Calculated properties

With r²SCAN+rVV10, we obtain for the reaction N-H* + Si(NCO)4 → N-Si(NCO)3* + HNCO (first ligand exchange) on β-Si3N4(0001) with 6.0 NH2 and 6.0 NH per nm² (1.50 nm² cell) a highest occupied level of the slab (before the step, relative to vacuum) of -4.24 eV, a lowest unoccupied level of the slab (before the step, relative to vacuum) of -0.54 eV, a highest occupied level of the slab (after the step, with any gaseous product gone, relative to vacuum) of -4.93 eV and a lowest unoccupied level of the slab (after the step, with any gaseous product gone, relative to vacuum) of -1.01 eV. Calculations on the reaction Mg-O-H* + AlMe3 → Mg-O-AlMe2* + CH4 (next cycle's ligand exchange; following O-H* + MgCp2 → O-Mg(C5H5)* + CpH and then O-Mg(C5H5)* + H2O → O-Mg(OH)* + CpH; the grafted Mg is bonded to two O and one OH of the surface) on α-cristobalite SiO2(101) surface with 4.9 single silanol groups/nm² (periodic cell with a 1.63 nm² cross section) with r²SCAN+rVV10 (remark: the reference surface relaxed to a lower form; the starting fragment isn't quite the equation's; the surface rearranged as it relaxed) yield a highest occupied level of the slab (after the step, with any gaseous product gone, relative to vacuum) of -6.53 eV, a lowest unoccupied level of the slab (after the step, with any gaseous product gone, relative to vacuum) of -1.53 eV and a change in the cell's outward dipole (after the step, with any gaseous product gone, from the surface before the step) of -0.28 e Å. Calculations on the etch step (*Si)2GeCl2 → the surface without it + GeCl2(g) (GeCl2 leaving; once the site has reacted with 1 HCl) on Si0.5Ge0.5(100)-2×1 with one Cl saturating the dangling bond of each dimer atom (at the Ge that starts bonded to Cl at 2.17, Cl at 2.19, Si at 2.41 and Si at 2.43 Å, whose 2.43 Å bond breaks, whose 2.41 Å bond breaks, 1.22 nm² cell) with r²SCAN+rVV10 (remark: includes the strain of a crowded layer; its k-points omit Γ, so the gap may be too wide; one random arrangement of the alloy) yield a highest occupied level of the slab (before the step, relative to vacuum) of -6.31 eV, a lowest unoccupied level of the slab (before the step, relative to vacuum) of -4.84 eV, a highest occupied level of the slab (after the step, with any gaseous product gone, relative to vacuum) of -6.25 eV and a lowest unoccupied level of the slab (after the step, with any gaseous product gone, relative to vacuum) of -5.61 eV. With r²SCAN+rVV10, we obtain for the etch step I2(g) → I (on the site's neighbour I) + I (on the site's neighbour Si), with the surface's Si-Si (the named bond) parted (the first reaction of I2 near the Si-Si chain bond of (*Si)(*SiH)SiI2; once the site has reacted with 1 HI) on hydrogen-terminated silicon (110) with one Si-H bond per top-layer atom (periodic slab with a lateral area of 1.25 nm²) (remark: its k-points omit Γ, so the gap may be too wide) a highest occupied level of the slab (before the step, relative to vacuum) of -5.56 eV and a lowest unoccupied level of the slab (before the step, relative to vacuum) of -3.80 eV. With r²SCAN+rVV10, we obtain for the etch step (*O)2Si(OH)2 + H2O(g) + H2O(g) → (*O)Si(OH)3 + *OH + H2O(g) (H2O breaking the Si-O back bond, with a second H2O as the proton's relay; once the site has reacted with 1 H2O) on a-Si2N2O slab carrying 1.7 NH2, 3.4 OH and 3.4 NH per nm² of surface (Si site with initial Si-O bond lengths of 1.61, 1.62, 1.64 and 1.65 Å, cleavage of the 1.65 Å bond, 1.18 nm² surface cell) (remark: one patch of a glass that a learned potential made; one site of one small amorphous model; the reference surface relaxed to a lower form; the surface is metastable, as it has a lower form) a highest occupied level of the slab (before the step, relative to vacuum) of -5.90 eV, a lowest unoccupied level of the slab (before the step, relative to vacuum) of -1.49 eV, a change in the cell's outward dipole (at the transition state, from the surface before the step) of 0.19 e Å and a Hirshfeld charge of the reacting Si atom (at the transition state) of 0.56 e. With r²SCAN+rVV10, we obtain for the etch step (*Ge)3GeH + H(g) → (*Ge)2GeH2 + *Ge• (H• breaking the Ge-Ge back bond) on hydrogen-terminated germanium (111) with one Ge-H bond per top-layer atom (periodic slab with a lateral area of 1.25 nm²) (remark: its k-points omit Γ, so the gap may be too wide) a highest occupied level of the slab (before the step, relative to vacuum) of -4.69 eV and a lowest unoccupied level of the slab (before the step, relative to vacuum) of -3.21 eV. With r²SCAN+rVV10, we obtain for the reaction O-H* + SiMe(OMe)3 → O-SiMe(OMe)2* + MeOH (first ligand exchange) on hydroxylated α-Al2O3(0001) with 15.3 bridging OH per nm² (periodic cell with a 1.37 nm² cross section) a highest occupied level of the slab (before the step, relative to vacuum) of -5.57 eV, a lowest unoccupied level of the slab (before the step, relative to vacuum) of -0.60 eV, a highest occupied level of the slab (after the step, with any gaseous product gone, relative to vacuum) of -5.39 eV and a lowest unoccupied level of the slab (after the step, with any gaseous product gone, relative to vacuum) of -0.47 eV.